DFT results

formula, system, theory, remark, "specific surface energy (mean of both faces, relative to the crystal and free NH3 and H2O at 0 K) [J m⁻²]", "energy above the monoclinic bulk (space group P21/c), with NH3 and H2O referenced to the free molecules at 0 K [meV per cation]", "substitution energy relative to the clean slab, per O replaced by NH, with NH3 as reactant and H2O as by-product (negative if exothermic) [eV]"
freestanding (001)-oriented tetragonal Hf0.5Zr0.5O2 (P42/nmc) thin film with a thickness of 6 cation layers, "indexed on a 3.6 × 3.6 × 5.2 Å cell, Hf and Zr in alternate planes, with 2 × (O replaced by NH) on each face per 26 Å² cell", LDA on r2SCAN+rVV10 geometries, not checked against measurements; it may have no barrier to the lower form; only metastable, 3.0, 887.3, 1.045